{"formula": "zinc-blende silicon carbide", "case": "Ti substituting for C, off-site Ti (Ti_i-vacancy-like), q = +1, total spin moment 1 μB, carrier scattering not included", "xc": "HSE06 (partly with r²SCAN force constants) + T-matrix and Boltzmann transport", "remark": "the same calculation in r2SCAN missed its lab check on dopants that give free carriers; the defect's scattering is probably a little low; leaves out scattering by the defect's spin or reorientation; may not be converged in the phonon mesh; rough, as it's largely extrapolated to long waves; from a small supercell, whose images affect the defect strongly", "kL (300 K, defect conc. 1e21 cm⁻³) [W/(m K)]": 76.2}
{"formula": "model 2 of the amorphous SiO2/amorphous InGaZnO4 heterostructure", "case": "O atom (bonded to 1 O at 1.44 Å, 1 Ga at 1.92 Å and 1 In at 2.34 Å; 3.2 Å from the defect's centre; 2.3 Å into the amorphous InGaZnO4 from the interface) at a Ga vacancy with added H (charge 0; 1.3 Å into the amorphous InGaZnO4 from the interface) in a stack", "xc": "PBEsol ΔSCF on HSE06 geometries", "remark": "atoms' shifts narrowly missed their lab check; one small model of the interface; includes a wider rearrangement of the stack; atoms move off their sites", "O 1s CLS vs. mean BE inside defect-free a-InGaZnO4 [eV]": 1.48, "initial-state component of the O 1s binding-energy shift, referenced to the average peak position inside the pristine a-InGaZnO4 [eV]": 1.06, "final-state term in ΔEB(O 1s), taking the interior mean of the defect-free amorphous InGaZnO4 as zero [eV]": 0.42}
{"formula": "adsorbate-free Si(001)-(2x1)", "case": "band of the wag of GeH2 bonded to Ge (mixed with the rock of GeH2 bonded to Ge; the lower in wavenumber of 2 such; one mode per cell) at the reacting site after the step Ge2H6(g) → Ge2H5* + H* (at the two atoms of one dimer (bare Si and bare Ge)), lateral cell size 2.4 nm²", "xc": "rev-vdW-DF2", "remark": "not checked against measurements; the product may have lower forms", "IR band intensity per simulation cell (electric field along the surface normal) [km/mol]": 14}
{"formula": "Mo(110) (clean)", "case": "band of the rock of CH3 bonded to N (2 modes per cell) at the reacting site after the step NMe2* → NMe* + CH3* (earlier: NMe2 is adsorbed alone), lateral cell size 1.1 nm²", "xc": "rev-vdW-DF2", "remark": "not checked against measurements; the product may have lower forms", "IR band intensity per simulation cell (electric field along the surface normal) [km/mol]": 0.0}
{"formula": "zinc-blende boron phosphide", "case": "Mo substituting for B, 1 × 10²⁰ cm⁻³ neutral defects, each with 1 unpaired spin, at 300 K within the RTA", "xc": "r²SCAN + T-matrix and Boltzmann transport", "remark": "this method missed its lab check; leaves out scattering by the defect's spin or reorientation; rough, as its electronic state depends on the k-points", "phonon frequency at 50% cumulative lattice thermal conductivity [THz]": 5.3, "Λph at 50% cumulative κph [nm]": 93}
{"formula": "C2H5 adlayer on the Al/Cu-terminated (101) surface of θ-CuAl2", "case": "simulation cell of 1.41 nm² in the surface plane", "xc": "RPBE//rev-vdW-DF2", "remark": "not checked against measurements", "ΔEf per adsorbate at 0.7 nm^-2 vs. CH4(g) and H2(g), mean [eV]": 1.50, "ΔEf per adsorbate at 2.1 nm^-2 vs. CH4(g) and H2(g), mean [eV]": 1.56, "ΔEf per adsorbate at 3.6 nm^-2 vs. CH4(g) and H2(g), mean [eV]": 1.57, "ΔEf per adsorbate at 4.3 nm^-2 vs. CH4(g) and H2(g), mean [eV]": 1.63, "ΔEf per adsorbate at 5.0 nm^-2 vs. CH4(g) and H2(g), mean [eV]": 1.72, "ΔEf per adsorbate at 6.4 nm^-2 vs. CH4(g) and H2(g), mean [eV]": 1.94}
{"formula": "Ca,Nb-codoped polar orthorhombic HfO2 (Pca2₁) with 6.25% Ca and 12.5% Nb on the cation sites", "case": "zero external stress, random alloy modelled by one Hf26Nb4Ca2O64 SQS", "xc": "DFT-HSE06", "remark": "not checked against measurements", "cell parameter a [Å]": 5.251, "lattice parameter b [Å]": 5.028, "c-axis length [Å]": 5.078}
{"formula": "solid Zn2(C6H14O2PSe2)4 (C6H14O2PSe2 has SMILES CC(C)OP(=[Se])([Se-])OC(C)C)", "case": "molecular crystal, space group C2/c, 2 formula units per primitive cell", "xc": "rev-vdW-DF2", "average Zn-Se bond distance [Å]": 2.485, "intermolecular d_min(Se···H) [Å]": 2.74, "shortest intermolecular H···H distance [Å]": 2.26, "intermolecular d_min(C···H) [Å]": 2.85}
{"formula": "α-cristobalite SiO2(101) with 4.9 single silanols per nm²", "case": "band of the Si-O stretch of OH bonded to Si (mixed with the bend of OH bonded to Si; motion of the slab's own bonds; 8 modes per cell) at the reacting site before the step O-H* + HfI4 → O-HfI3* + HI, 1.6 nm² cell", "xc": "DFT-PBEsol", "remark": "such values missed their lab check in r2SCAN+rVV10", "harmonic vibrational frequency (intensity-weighted average) [cm-1]": 910}
{"formula": "LaF3(0001)", "case": "ligand transfer F* + TaCl5 → Cl* + TaFCl4, which hands Cl to a top La atom (originally bonded to 9 F), 1.33 nm² cell", "xc": "r²SCAN+rVV10", "remark": "other bonds change too", "product-state length of the new Cl-La bond [Å]": 2.92}
{"formula": "initially bare NiSi(010), in the setting Pnma, whose b is the shortest axis, after adsorbing 0.9 S per nm²", "case": "removal of one surface atom as Ni(g), 1.13 nm² cell", "xc": "rev-vdW-DF2//r²SCAN+rVV10", "remark": "not checked against measurements; a rebuilt layer, which a real surface needn't reach; an upper bound; the starting surface has a lower form", "removal energy at the easiest site found, with any ligands taken from the surface [eV]": 6.10}
{"formula": "Cu(111) (clean surface)", "case": "O atom (bonded to C; O-C 1.14 Å; one of 2 alike) of intact adsorbed Co2(CO)8, at a coverage of 1.14/nm²", "xc": "PBEsol ΔSCF on r²SCAN+rVV10 geometries", "remark": "its lab check passed, but had no case like this; at best metastable, as a reacted form is lower; a charge-transfer final state, so the main line may lie higher", "O 1s core-level binding energy (CLBE, Fermi-level reference, aligned to one measured peak) [eV]": 533.36}